Simulation summary

| Formula | Symmetry | Case | Functional | Work function [eV] |
|---|---|---|---|---|
| TiTa5C3 | C2/m | (001) surface plane, top layer half a plane of C, then Ta, Ta2C and Ta | r²SCAN | 4.70 |
| Ti2Co3Si | P63/mmc | (0001) surface plane, top layer Ti, then Si | r²SCAN | 3.98 |
| Zr2NbZn | P4/mmm | (100) surface plane, top layer NbZn, then 2 Zr | r²SCAN | 3.60 |
| Nb2C | P-3m1 | (10-10) surface plane, top layer Nb, then C | r²SCAN | 3.23 |
| CaPt2Si2 | P4/nmm | (101) surface plane, top layer 2 Ca, then PtSi | r²SCAN | 2.26 |
| LiDySn | P63mc | (0001) surface plane, top layer half a plane of Dy, then 3 Li | r²SCAN | 2.19 |
| HoMn2Ge2 | I4/mmm | (101) surface plane, top layer Ge, then Mn | r²SCAN | 4.74 |
| DyMnB4 | Pbam | (100) surface plane, top layer B (out of DyMnB), then B, DyMn (out of DyMnB), B, B, B, B, DyMnB, B, B, DyMnB and B | r²SCAN | 4.36 |
| Y2MnZnC | P4/mmm | (100) surface plane, top layer YZn, then YMnC | r²SCAN | 3.09 |
| Nb3B3C | Cmcm | (010) surface, ending in Nb over B | r²SCAN | 4.03 |
| filled skutterudite EuFe4P12 | - | (211) surface plane, top layer P, then P and P | r²SCAN | 5.16 |
| Heusler Rh2MnSn | Fm-3m | (110) surface plane, top layer Rh2MnSn, then Rh2MnSn | r²SCAN | 4.59 |